{"compound": "ordered Hf0.75Ti0.25O2", "space_group": "P-4m2", "system": "using the Hf3ZrO8 cell parameters", "method": "revPBE", "effective mass of electrons [m₀]": 1.34}
{"compound": "ThTi2O6 (thorium titanate)", "space_group": "C2/m", "system": "+3% [001] uniaxial strain", "method": "r²SCAN", "remark": "doubtful", "effective mass of electrons [m₀]": 1.90}
{"compound": "PbCdSSe", "space_group": "Pmm2", "system": "on the lattice of PbZnSSe", "method": "GGA-PBEsol", "effective mass of electrons [m₀]": 0.42}
{"compound": "PbSiN2", "space_group": "R3m", "method": "rSCAN", "effective mass of electrons [m₀]": 0.38}
{"compound": "KAl2TaO6", "space_group": "P4mm", "method": "GGA-PBE", "remark": "doubtful: the gap is so narrow that the bands may be inverted", "effective mass of electrons [m₀]": 0.38}
{"compound": "Ba2ScTaO6", "space_group": "Pmm2", "system": "-1.5% [100] uniaxial strain", "method": "rSCAN", "effective mass of electrons [m₀]": 0.69}
{"compound": "ScAlO3", "space_group": "R-3", "method": "r²SCAN", "effective mass of electrons [m₀]": 2.71}
{"compound": "CuAlTi2O6", "space_group": "R3", "method": "r2SCAN+D3(BJ)-ATM", "remark": "doubtful", "effective mass of electrons [m₀]": 3.16}
{"compound": "ordered In0.125Al0.875N", "space_group": "Cm", "method": "GGA-PBEsol", "effective mass of electrons [m₀]": 0.30}
{"compound": "WMo3S6Se2", "space_group": "Pm", "system": "+0.5% [010] uniaxial strain", "method": "GFN1-xTB (tight binding)", "remark": "doubtful: it relaxed to a cell whose proportions differ from the given one's by over 8%", "effective mass of electrons [m₀]": 0.89}
{"compound": "SrZrO3 (SZO)", "space_group": "Pnma", "system": "+0.75% [010] uniaxial strain", "method": "GGA-PBEsol", "remark": "doubtful", "effective mass of electrons [m₀]": 0.69}
{"compound": "cubic BTO", "space_group": "Pm-3m", "system": "under +1.8% shear between [110] and [001]", "method": "GGA-PBE", "effective mass of electrons [m₀]": 0.61, "measured": "unstrained BaTiO3 (phase not stated): electron mass 10 m_e (smallest effective mass, slightly oxygen-deficient)"}